LAK gives tin silicide (Sn7Si) in P-43m (remark: doubtful: it includes the strain energy of another functional's geometry) a mixing enthalpy (reference states: Sn and Si, both in space group Fd-3m) of 79.26 meV per atom. LAK predicts that Sn3Si5 in P-43m (remark: doubtful: it includes the strain energy of another functional's geometry) has a mixing enthalpy (reference states: Sn and Si, both in space group Fd-3m) of 182.6 meV per atom.